Calculated properties

With ωB97X-D3(BJ), we obtain for gaseous VO(OEt)3⁺ (doublet, cation of: triethoxooxovanadium) a lowest Hirshfeld spin population on one ethoxo ligand of 0.00 and a highest Hirshfeld spin population on one ethoxo ligand of 0.95.